Computed values

amorphous InGaZnO4 (cooled at 270 K/ps), mean spectrum of 8 random O atoms, defect-free, quenched sample 4, 1 eV broadening, energy scale calibrated to ZnO's measured peak | LAK with a full core hole on r2SCAN geometries (remark: such values missed their lab check; a learned potential made the glass) | O K-edge onset energy (σ = 0.25 Mb) 531.72 eV | intensity-weighted mean energy of the O K-edge absorption (528–548 eV) 538.41 eV | O K-edge NEXAFS peak position (1st of 2) 534.0 eV | E_peak (O K-edge XAS, 2nd of 2 peaks) 538.7 eV